Simulation summary

β-Ga₂O₃ (010) surface without adsorbates, surface Ga atom (bonded to 3 O, and to Cl of the adsorbate; 0.1 Å below the adsorbate-free surface's top heavy atom; Ga-O 1.76 to 1.87 Å, Ga-adsorbate Cl 2.36 Å) beside reacted SiMe3Cl (split into C3H9Si (on O) and Cl (on Ga)), θ = 0.73 nm⁻² by r2SCAN on r2SCAN+rVV10 geometries (remark: the surface is metastable, as it has a lower form; other products may be lower) -> Bader charge of Ga (ground state) 1.83 e, Bader charge of Ga (with the core hole, counting its charge) 2.19 e
iridium dioxide [P4₂/mnm], gallium interstitial defect (Gaᵢ) by r²SCAN -> Bader charge of Ga 1.85 e, magnetic moment of Ga 0 μB, relaxation volume 14.3 Å³, shortest Ga-O distance 1.88 Å